hexagonal LuAgO2 (No. 194) was studied in r²SCAN (remark: doubtful), where its hole mass (harmonic mean over directions) equals 1.374 m_e.